DFT results

Crystal & Space group & Functional & Phonon free energy at 50 K [meV/atom] & Phonon free energy at 100 K [meV/atom] & Phonon free energy at 200 K [meV/atom] & Phonon free energy at 298 K [meV/atom] & Phonon free energy at 600 K [meV/atom] & Phonon free energy at 1000 K [meV/atom] \\
\hline
Cu2ZnGeSe2S2 & Fmm2 & r2SCAN & 33 & 29 & 10 & -20 & -153 & -388 \\
BaFe(BO3)2 & P-1 & r²SCAN+U & 90 & 88 & 79 & 63 & -17 & -174 \\
K2Na(CO3)(HCO3)·2H2O & Pnma & r²SCAN+rVV10 & 149 & 147 & 137 & 121 & 45 & -99 \\
BaCa(SeO4)2 & R-3 & r2SCAN & 68 & 66 & 53 & 32 & -66 & -251 \\
MgFeAlO4 & P4122 & r²SCAN+U & 78 & 78 & 73 & 62 & -5 & -149 \\
Ti2InN MAX phase & - & r2SCAN & 54 & 52 & 41 & 21 & -78 & -266 \\
Ba4Co6F19 & C2 & r²SCAN+U & 42 & 40 & 25 & 1 & -113 & -322 \\
Sr2Zn2O2TeS & P3m1 & r2SCAN & 37 & 33 & 15 & -13 & -142 & -371 \\
BaZnPF & P4/nmm & r2SCAN & 32 & 28 & 10 & -20 & -153 & -388 \\
ordered Hg0.25Cd0.75S & P-43m & r²SCAN+rVV10 & 30 & 23 & -1 & -36 & -185 & -442 \\
Bi3(TeO6)(BO3) & P6_3 & r2SCAN & 70 & 67 & 55 & 36 & -59 & -239 \\
Heusler Cu2MnIn & - & r2SCAN & 25 & 20 & -3 & -37 & -186 & -443 \\
SrRuF6 & P-1 & r2SCAN & 51 & 49 & 35 & 12 & -96 & -297 \\
Cs2Pd3Te4 & Fmmm & r²SCAN+rVV10 & 17 & 9 & -23 & -67 & -244 & -539 \\
MnFeSi2O6 & C2/c & r²SCAN+U & 85 & 84 & 76 & 62 & -14 & -167 \\
C16H24Mn2N2O10 & P-1 & r²SCAN+rVV10 & 208 & 207 & 201 & 191 & 141 & 38 \\
ε-Ag2V4O11 & C2/m & r2SCAN & 68 & 66 & 55 & 37 & -56 & -233 \\
AgAsS2 & R-3 & r2SCAN & 31 & 25 & 2 & -32 & -177 & -429 \\
C10H6Cl6CoN2 & P-4b2 & r²SCAN+rVV10 & 158 & 157 & 148 & 135 & 69 & -60 \\
YC2 & C2/m & r2SCAN & 87 & 86 & 78 & 63 & -16 & -173 \\
Mg14ZnCoO16 & P4/mmm & r²SCAN+U & 72 & 71 & 67 & 55 & -15 & -164 \\
Ni2MnPtO8 & P2/m & r²SCAN+U & 72 & 71 & 65 & 51 & -25 & -180 \\
Fe6O7F5 & C2 & r²SCAN+U & 63 & 62 & 54 & 38 & -48 & -217 \\
MnRhTeO6 & P-31c & r²SCAN+U & 70 & 69 & 61 & 46 & -34 & -196 \\